Computed values

With MS-PBEl, we obtain for GaGeNb6 (Pm-3) a calculated band gap of 0.00 eV.